Calculated properties

crystal & space group & case & functional & static dielectric constant ε$_s$ (AMSET input) & effective polar phonon frequency in energy units [meV] \\
\hline
InBP$_2$ & I$\bar{4}$2d, no. 122 & temperature: 300, bands: hse06, carriers: holes, doping: 19 & phonons at Γ and the response to a field (r²SCAN+rVV10) & 12.8 & 30 \\
Si2TeS & P21 & temperature: 900, bands: hse06, carriers: holes, doping: 19 & phonons at Γ and the response to a field (r²SCAN+rVV10) & 11.2 & 18 \\
ScSe2 & C2/m & - & phonons at Γ and the response to a field (r²SCAN) & 17.9 & 34 \\
K2AuP & Cmcm & temperature: 600, bands: hse06, carriers: electrons, doping: 19 & phonons at Γ and the response to a field (r²SCAN) & 12.0 & 18 \\
triclinic ruthenium tetraphosphide & - & temperature: 600, bands: hse06, carriers: holes, doping: 19 & phonons at Γ and the response to a field (r²SCAN) & 19.0 & 39 \\
ordered Cd$_{0.5}$Zn$_{0.5}$Sb & Pca2$_1$, no. 29 & temperature: 600, bands: hse06, carriers: holes, doping: 19 & phonons at Γ and the response to a field (r²SCAN) & 30.8 & 9 \\
GaCuSeS & I2$_1$2$_1$2$_1$, no. 24 & - & phonons at Γ and the response to a field (r²SCAN) & 10.8 & 35 \\
beta-vanadium pentoxide & - & temperature: 900, bands: hse06, carriers: electrons, doping: 19 & phonons at Γ and the response to a field (r²SCAN+rVV10) & 28.9 & 82 \\
TaCu$_2$TlTe$_4$ & C2, no. 5 & temperature: 600, bands: hse06, carriers: holes, doping: 19 & phonons at Γ and the response to a field (r²SCAN+rVV10) & 14.3 & 6 \\
In$_2$GeS & Pna2$_1$, no. 33 & temperature: 900, bands: hse06, carriers: holes, doping: 19 & phonons at Γ and the response to a field (r²SCAN) & 16.2 & 32 \\
Cu$_2$TlRbO$_2$ & P$\bar{4}$m2, no. 115 & temperature: 300, bands: hse06, carriers: holes, doping: 19 & phonons at Γ and the response to a field (r²SCAN+U) & 8.6 & 23 \\
Cd$_2$Pb$_3$O$_8$ & P6$_3$mc, no. 186 & temperature: 900, bands: hse06, carriers: electrons, doping: 19 & phonons at Γ and the response to a field (r²SCAN) & 13.2 & 45 \\